DFT results

Compound	Symmetry	Case	Theory	¹³C isotropic hyperfine parameter a$_{iso}$ [MHz]	¹³C anisotropic hyperfine parameter b (A∥ = a + 2b) [MHz]	N↑ − N↓ in the atom's Voronoi cell [electrons]
diamond (carbon)	-	substitutional Ge complexed with substitutional O, charge +1, spin 1/2, about Cs symmetry, nucleus: C with 4 C at 1.53 to 1.55 Å, 2.32 Å from the atom with the most spin, mean of 2 alike	DD-PBE0 on HSE06 geometries	40.4	5.13	0.042
4H-carborundum	#186	Cl at the C position complexed with vanadium at the Si position, 4H polytype, charge +3, spin 1/2, on the quasi-cubic site of C and the quasi-cubic site of Si, about Cs symmetry, nucleus: C with 4 Si at 1.94 to 2.01 Å and 1 V at 2.22 Å, 2.22 Å from the atom with the most spin	DD-PBE0 on HSE06 geometries	-4.65	2.59	0.020